Simulation summary

crystal & space group & method & hole effective mass along [010] [m₀] & effective mass of holes in the a direction [m₀] & mh* along c [m₀] \\
\hline
TiNbO4(OH) & Pnma & r²SCAN+rVV10 & 3.3 & 7.5 & 13 \\